First-principles data

PBEsol ΔSCF on r2SCAN+rVV10 geometries run on (0001) surface of β-Si3N4 with NH2 and NH coverages of 6.0 and 6.0 nm⁻², C atom (in a molecule with no bond to the surface; bonded to 2 H and 2 C) of intact adsorbed (3-aminopropyl)triethoxysilane, coverage 0.67 per nm² (remark: its lab check passed, but had no case like this) finished: E_B(C 1s) (adsorbate-free surface E_vac = 0, calibrated to one experimental line) = 289.36 eV
PBEsol ΔSCF on r2SCAN+rVV10 geometries run on O-precovered Ru(0001) (0.25 ML, hcp sites, 2×2), C atom (bonded to 3 H and C; 5.1 Å above the adsorbate-free surface's top heavy atom; one of 3 alike) of intact adsorbed Mo(NtBu)2(NMe2)2, coverage 0.57 per nm² (remark: its lab check passed, but had no case like this; the hole is probably overscreened in this small cell; a charge-transfer final state, so the main line may lie higher) finished: binding energy of the C 1s photoemission line (zero at the Fermi level, calibrated using one measured line) = 285.30 eV
PBEsol ΔSCF on r2SCAN+rVV10 geometries run on (101) face of alpha-cristobalite SiO2 carrying 4.9 hydroxyls per square nanometre as single silanols, C atom (in a molecule with no bond to the surface; bonded to H, 2 C and Zr; one of 5 alike) of intact adsorbed ZrCp(NMe2)3, coverage 0.61 per nm² (remark: its lab check passed, but had no case like this; at best metastable, as a reacted form is lower) finished: E_B(C 1s) (adsorbate-free surface E_vac = 0, calibrated to one experimental line) = 290.28 eV
HSE06 ΔSCF on r2SCAN+rVV10 geometries run on amorphous Al2O3 with 7.2 OH per nm², C atom (in a molecule with no bond to the surface; bonded to H, 2 C and Hf; one of 10 alike) of intact adsorbed HfCp2Me2, coverage 0.90 per nm² (remark: its lab check passed, but had no case like this; one small patch, and a learned potential made the glass; the surface is metastable, as it has a lower form) finished: E_B(C 1s) (adsorbate-free surface E_vac = 0, calibrated to one experimental line) = 289.35 eV
HSE06 ΔSCF on r2SCAN+rVV10 geometries run on bare Ge(100), with buckled dimers (p(2×2)), C atom (bonded to N and 2 C; one of 2 alike) of intact adsorbed benzotriazole, coverage 0.78 per nm² (remark: its lab check passed, but had no case like this; less sure, as electrons probably drifted into a level that the hole pulls down) finished: E_B(C 1s) (adsorbate-free surface E_vac = 0, calibrated to one experimental line) = 291.41 eV
PBEsol ΔSCF on r2SCAN+rVV10 geometries run on bare amorphous HfO2, C atom (in C2H3O2; bonded to 3 H and C) of reacted acetic acid (split into C2H3O2 (on Hf) and H (on O)), coverage 0.84 per nm² (remark: its lab check passed, but had no case like this; one small patch, and a learned potential made the glass; other products may be lower) finished: E_B(C 1s) (adsorbate-free surface E_vac = 0, calibrated to one experimental line) = 290.53 eV
PBEsol ΔSCF on r2SCAN+rVV10 geometries run on pristine CoSi2(111) terminated by a complete Si–Co–Si triple layer, C atom (bonded to 3 H and C; one of 3 alike) of intact adsorbed tBuOH, coverage 0.91 per nm² (remark: its lab check passed, but had no case like this; the hole is probably overscreened in this small cell) finished: binding energy of the C 1s photoemission line (zero at the Fermi level, calibrated using one measured line) = 285.11 eV
PBEsol ΔSCF on r2SCAN+rVV10 geometries run on bare silicon (111) in the adatom and rest-atom (2×2) reconstruction, C atom (in CH3In; bonded to 3 H and In) of reacted InMe3 (split into CH3In (on Si) and 2 × CH3 (on Si)), coverage 0.65 per nm² (remark: its lab check passed, but had no case like this; the real surface's full reconstruction is left out; other products may be lower) finished: E_B(C 1s) (adsorbate-free surface E_vac = 0, calibrated to one experimental line) = 288.23 eV
PBEsol ΔSCF on r2SCAN+rVV10 geometries run on hydroxylated (0001) surface of wurtzite ZnO with 5.6 bridging OH groups per nm², C atom (bonded to 3 H and C; C-C 1.50 Å) of intact adsorbed acetylacetone (enol), coverage 0.92 per nm² (remark: the slab has an unscreened polarization field; the slab's own field lowers the top's lines by roughly 0.2 eV against the substrate's; at best metastable, as a reacted form is lower; a bond of the surface opens) finished: E_B(C 1s) (adsorbate-free surface E_vac = 0, calibrated to one experimental line) = 288.40 eV
PBEsol ΔSCF on r2SCAN+rVV10 geometries run on bare Ta(110), C atom (in C2H5; bonded to 3 H and C, and to Ta of the surface) of reacted GaEt3 (split into C2H5Ga (on Ta), C2H5 (on Ta), C2H4 (on Ta) and H (on Ta)), coverage 0.81 per nm² (remark: its lab check passed, but had no case like this; other products may be lower) finished: binding energy of the C 1s photoemission line (zero at the Fermi level, calibrated using one measured line) = 285.22 eV
r2SCAN ΔSCF on r2SCAN+rVV10 geometries run on hydroxylated monoclinic ZrO2(-111), with 4.5 bridging OH per nm², C atom (bonded to H, C and N; 1.6 Å above the adsorbate-free surface's top heavy atom) of intact adsorbed imidazole, coverage 0.75 per nm² (remark: its lab check passed, but had no case like this) finished: E_B(C 1s) (adsorbate-free surface E_vac = 0, calibrated to one experimental line) = 290.60 eV
r2SCAN ΔSCF on r2SCAN+rVV10 geometries run on bare NiSi(010), in the setting Pnma, whose b is the shortest axis, C atom (bonded to 3 H and N; one of 6 alike) of intact adsorbed ZrCp(NMe2)3, coverage 0.44 per nm² (remark: its lab check passed, but had no case like this; the thin slab distorts; the surface is metastable, as it has a lower form; partly dissociated, with a bond stretched by over 18%; a charge-transfer final state, so the main line may lie higher) finished: binding energy of the C 1s photoemission line (zero at the Fermi level, calibrated using one measured line) = 286.09 eV
r2SCAN ΔSCF on r2SCAN+rVV10 geometries run on bare Mo(110) surface, C atom (in CH3; bonded to 3 H, and to 3 Mo of the surface) of reacted ZnMe2 (split into CH3Zn (on Mo) and CH3 (on Mo)), coverage 0.89 per nm² (remark: its lab check passed, but had no case like this; other products may be lower) finished: binding energy of the C 1s photoemission line (zero at the Fermi level, calibrated using one measured line) = 284.18 eV
PBEsol ΔSCF on r2SCAN+rVV10 geometries run on (111)-oriented TiN with O on every N site of the next growth layer and H attached to one of every three such O atoms, C atom (in C2H6Al; bonded to 3 H and Al; C-Al 1.99 Å) of the adsorbed product of the step O-H* + AlMe3 → O-AlMe2* + CH4, coverage 1.08 per nm² (remark: its lab check passed, but had no case like this; an idealized termination; the product may have lower forms; the hole is probably overscreened in this small cell) finished: binding energy of the C 1s photoemission line (zero at the Fermi level, calibrated using one measured line) = 284.07 eV
RPBE ΔSCF on r2SCAN+rVV10 geometries run on adsorbate-free cubic-phase TaN(100) with structural distortion, C atom (bonded to H, 2 C and Pt) of intact adsorbed Pt(MeCp)Me3, coverage 0.65 per nm² (remark: its lab check passed, but had no case like this; the thin slab distorts; the surface is metastable, as it has a lower form; partly dissociated, with a bond stretched by over 18%; the slab is probably too thin, so it may be 0.4 eV off) finished: binding energy of the C 1s photoemission line (zero at the Fermi level, calibrated using one measured line) = 284.87 eV